Computed values

r2SCAN+rVV10 predicts that stannite Cu2CdSiTe4 has a κ_L along a at room temperature (BTE, r2SCAN) of 5.43 W/m-K, a lattice thermal conductivity along the b axis at room temperature (BTE, r2SCAN) of 5.43 W/m-K, a c-axis κ_lat at room temperature from first-principles Boltzmann transport (r²SCAN) of 4.25 W/m-K, a mean free path above which phonons carry half of the heat at room temperature (Boltzmann transport, r²SCAN) of 116.9 nm, an average lattice thermal conductivity κ_L at room temperature without isotope scattering (Boltzmann transport equation, r2SCAN) of 5.11 W/m-K and a four-phonon scattering fraction for heat-carrying modes at room temperature from the Boltzmann transport equation with r2SCAN of 17.0 %.